Computed values

Crystal  Symmetry  Case  measured  Method  Remark  Result
La3Ag  P63/mmc  at 3 GPa  -  DFT (PBEsol)  -  volumetric strain -5.957 %
LaBiFe2O6  R3  no spin  -  rVV10+U  doubtful: it includes the strain energy of another functional's geometry  total energy with respect to the ferromagnetically initialised solution 1940 meV per Fe atom
HfSi₄CGe₄  R3m  at p = 7.5 GPa  -  DFT (PBEsol)  -  DOS near EF (about ±0.2 eV) 0.390 states/eV per atom
MgCl2  P42/mnm  -1% biaxial strain in the (001) plane  unstrained MgCl2 (chloromagnesite): refractive index = 1.675 (at 589 nm, single value)  DFT (PBE)  -  lowest ω_opt(Γ) (< 0 if imaginary) 36.97 cm⁻¹; average electronic part of the relative permittivity 2.988; isotropically averaged refractive index n(λ → ∞) 1.728; signed birefringence (nε − nω) 0.012